## 3C-carborundum, (N$_{C}$–V$_{Si}$) defect complex, lowest-energy configuration for each charge state
HSE results
remark: the spin is unsure; not checked against measurements
transition level above the valence band top at a hydrostatic volume change of -1.5% (0/-1): 1.561 eV
transition level above the valence band top at a hydrostatic volume change of +1.5% (0/-1): 1.606 eV
transition level above the valence band top at -2% biaxial strain in the (001) plane in the most favourable orientation (0/-1): 1.473 eV
transition level above the valence band top at +2% biaxial strain in the (001) plane in the most favourable orientation (0/-1): 1.489 eV
transition level above the valence band top at -1% strain under uniaxial stress along [110] in the most favourable orientation (0/-1): 1.507 eV
transition level above the valence band top at +1% strain under uniaxial stress along [110] in the most favourable orientation (0/-1): 1.550 eV

## clean α-Al$_2$O$_3$(0001) surface, surface O atom (bonded to 3 Al, and to S of the adsorbate; 0.1 Å below the adsorbate-free surface's top heavy atom) beside adsorbed atomic S, areal coverage of 0.73 per square nanometer
r2SCAN on r2SCAN+rVV10 geometries results
Bader charge of O (ground state): -1.37 e
Bader charge of O (with the core hole, counting its charge): -0.85 e